Computed values

formula & space group & system & functional & remark & result & measured \\
\hline
As3P & R-3m & - & DFT-PBEsol & - & volume 20 Å³ per atom & - \\
Sn2GeSi3N8 & Pm & neutral Si-on-Sn antisite (site 2 of 2), 28-atom cell & DFT-PBEsol & - & average outward relaxation of the first-neighbor shell around the defect -0.234 Å; maximum displacement of a host atom from its unrelaxed position 0.367 Å & - \\
tetragonal S$_2$Si & - & neutral sulfur-on-silicon antisite defect (S$_\text{Si}$), Si-rich environment, 24 atoms per supercell & DFT-r2SCAN & - & energy of formation 5.9 eV & - \\
trirutile MgO$_6$Sb$_2$ & - & neutral oxygen self-interstitial (O$_\text{i}$), pure-element reservoirs, 36-atom supercell & revTPSS & doubtful: it includes the strain energy of another functional's geometry & energy of formation 2.4 eV & - \\
O$_4$SiTi (100) surface & C2/m, monoclinic & thickness t = 8.9 Å & DFT-PBEsol & - & calculated E$_g$ (direct) 1.726 eV & - \\
ordered Hf$_{0.5}$Zr$_{0.5}$O$_2$ & Pc, monoclinic & - & DFT-PBEsol & - & calculated VBM–CBM gap 3.9 eV & - \\
SrTe2 & Pa-3 & (001) surface, 11.9 Å film & HSE06@PBE & - & CBM depth below vacuum 3.2 eV & - \\
H$_8$Li$_3$N$_4$Na & I$\bar{4}$, tetragonal & neutral vacant lithium site (Va$_\text{Li}$) (6-fold site), 32 atoms per supercell & PBE+D3 & - & total spin magnetic moment of the cell 1 μB; largest local spin magnetic moment μ$_{spin}$ 0.173 μB & - \\
Ag (0001) surface & R$\bar{3}$m, rhombohedral & thickness t = 4.9 Å & DFT-PBEsol & doubtful: the k-mesh, or the interpolation on it, may be too coarse & electron work function 4.6 eV & Ag (phase not stated): work function 4.3 eV (vacuum work function) \\
beta-AsLiSe$_2$ (010) surface & - & thickness t = 8.1 Å & HSE06+D3(BJ) & - & ionisation energy 5.7 eV & - \\
MoSeTe & P63mc & Bi substituting for Te, 1 in 8 & r2SCAN+rVV10 & doubtful: it includes the strain energy of another functional's geometry & ΔE$_{sub}$ 1.5 eV & - \\
Co$_4$Rh$_3$Ru$_5$ & C2, monoclinic & - & SevenNet-0 (machine-learned potential) & - & isotropic aggregate V$_S$ 2.001 km s⁻¹; elastic Debye temperature θ$_D$ 286.3 K & - \\
ordered Sn$_{0.5}$Si$_{0.5}$O$_2$ (100) surface & Pmn2$_1$, orthorhombic & thickness t = 7.4 Å & TPSS & - & ionisation energy 6.5 eV & - \\
LaNbO$_8$Si$_2$ (100) surface & I$\bar{4}$m2, tetragonal & thickness t = 3.4 Å & HSE06@PBE & - & calculated VBM–CBM gap 3.5 eV & - \\
2H-Te$_2$W & - & nanosheet, 3 ML & MS2 & - & ionisation energy 4.7 eV & - \\
RuAl2 & I4/mmm & (110) surface, 4.4 Å film & WC & - & electron work function 4.6 eV & - \\